First-principles data

Calculations on Sr4AlGa5 [Amm2] with r²SCAN yield a mean distance from Al to its 2 nearest neighbours of 2.543 Å.

Calculations on monoclinic Al2Ga3N3As2 [C2, no. 5] with HSE06 yield a mean distance from Al to its 2 nearest neighbours of 1.943 Å and a mean distance from Ga to its 2 nearest neighbours of 2.009 Å.